crystal & symmetry & case & functional & valence band maximum below the vacuum level [eV] \\
\hline
TlCaI$_3$ & - & 2D sheet & HSE06 & 6.5 \\
TiP$_2$S$_6$ & R3 & 2D sheet, 2 layers & HSE06+D3 & 7.0 \\
SnGe & Pmma & (001) surface, 12.3 Å film, hydrogen-capped & HSE06 & 4.9 \\
NiY$_2$F$_8$ & C2/m & (110)-oriented surface, 16.5 Å film & r²SCAN+rVV10 & 5.4 \\
AgYS$_2$ & C2 & (100)-oriented surface, 6.6 Å film & TASK & 6.0 \\
ordered GaP$_{0.5}$Sb$_{0.5}$ & Cm & (010)-oriented surface, 6.1 Å film & r2SCAN & 5.2 \\
AgRb$_2$Cl$_7$ & C2/m & (010)-oriented surface, 6.9 Å film & HSE06 & 7.8 \\
FrSeO$_2$F & P2$_1$/m & (010)-oriented surface, 9.9 Å film & r2SCAN & 6.8 \\